First-principles data

With rev-vdW-DF2, we obtain for NbCl5 adsorbed on Si-terminated NbSi2(10-12) precovered with 7.8 Cl per nm² (1.53 nm² cell) (remark: the surface itself rearranges; the layer has a lower arrangement that the search missed) a longest Nb-Cl bond length within the adsorbate of 2.33 Å.